{"compound": "F-atom adlayer on ScSi(010) (Sc-terminated)", "system": "axes c < a < b, 5.2 F atoms/nm²", "method": "rev-vdW-DF2", "remark": "this method missed its lab check on pure metals", "mean adsorption energy per F atom, F taken from gaseous HF minus ½ H2, negative if exothermic [eV]": -2.16}
{"compound": "layer of F adatoms on Mo(111)", "system": "9.7 F/nm²", "method": "rev-vdW-DF2", "remark": "this method missed its lab check on pure metals", "mean adsorption energy per F atom, F taken from gaseous HF minus ½ H2, negative if exothermic [eV]": -1.41}
{"compound": "a layer of atomic F on the Si/Ti-terminated TiSi(210) surface", "system": "axes b < c < a, 5.1 F atoms/nm²", "method": "RPBE on rescaled rev-vdW-DF2 geometries", "remark": "the same calculation in rev-vdW-DF2 missed its lab check on pure metals", "mean adsorption energy per F atom, F taken from gaseous HF minus ½ H2, negative if exothermic [eV]": -1.05}